Simulation summary

r2SCAN run on MnInAlS4 [Pnma] finished: formation energy per atom = -1.05 eV/atom